Compound & Space group & Case & Method & Remark & Result \\
\hline
an adatom of Se on free-standing monolayer WSe2 (2H) under 2% biaxial tension & - & - & HSE06 & such sites, shapes and spins missed their lab check & net spin moment (charge 0) 0.0 μB \\
elementary step MoO(C$_2$H$_5$)F$_3$* + * → MoO(C$_2$H$_4$)F$_3$* + H* on Mo(110) & - & - & r2SCAN+rVV10//rev-vdW-DF2 & this method puts whole depositions too far uphill & reaction energy (each species adsorbed separately) -0.79 eV \\
In-Zn-O in the amorphous phase (In:Zn at. ratio 5:1) & - & H atom (neighbours Zn at 1.72 Å (which has 3 O), In at 2.10 Å (5 O); nearest O at 2.60 and 2.63 Å; H at 1.74 Å) with the most spin in its sphere at an O vacancy holding two H (charge +1; as two H on metals; the missing O was bonded to 4 In and 1 Zn; nearest metals Zn at 1.9 Å, In at 2.4 Å, In at 2.6 Å, In at 2.8 Å and In at 2.8 Å) & HSE06 on r2SCAN geometries & a learned potential made the glass; the structure isn't a minimum in HSE06; this form is never the stable one in HSE06 & isotropic ¹H hyperfine coupling 660 MHz; principal ¹H hyperfine value (smallest in size) 657 MHz; principal ¹H hyperfine value (middle in size) 659 MHz; principal ¹H hyperfine value (largest in size) 663 MHz \\
electron-induced loss of a singly charged chlorine cation from gas-phase NCl$_3$ leaving neutral NCl$_2$ and 2 free electrons & - & - & r2SCAN-D4//ωB97X-D3(BJ) & not checked against measurements & thermochemical threshold energy at 0 K 14.32 eV \\
orthorhombic NiSi & Pnma & MnP-type, b < a < c, (101)[010] shear, all other stress components relaxed & RPBE & not checked against measurements; not well converged with the k-mesh, so an early peak may not be real & engineering shear strain at the peak stress 11.4 % \\
C2* → 2 C* on the Al/Rh-terminated RhAl(110) surface & - & - & RPBE//rev-vdW-DF2 & not checked against measurements & reaction energy (each species adsorbed separately) 2.24 eV \\
gaseous SiMe3Et & - & name: ethyltrimethylsilane & B2GP-PLYP-D3(BJ)//ωB97X-D3(BJ) & not checked against measurements & vertical ionization energy 9.91 eV; adiabatic ionization energy 8.78 eV \\
(0001) face of bare ruthenium & - & ordered monolayer of the carboxylic acid C13H23F3O2 (R-COOH → RCOO* + ½ H2, R = 12,12,12-trifluorododecyl) & BEEF-vdW on rev-vdW-DF2 geometries & this kind of calculation missed its lab check & packing density with the lowest energy per molecule (out of 3.17, 3.97 and 4.54) 3.97 molecules/nm² \\